Computed values

MACE-MPA-0 (machine-learned potential) predicts that Mg1 O2 Zn1 (C2/m, No. 12) (-3.6% axial strain in the [100] direction) has a ΔE vs. the undeformed cell of 10.19 meV per atom and a uniaxial stress (+ tensile, − compressive) of -8.993 GPa.